Simulation summary

With r²SCAN, we obtain for Yb2ZnPb (space group Fm-3m) (no spin) a G-modulus of 25.2 GPa and a Young's modulus of 63.9 GPa.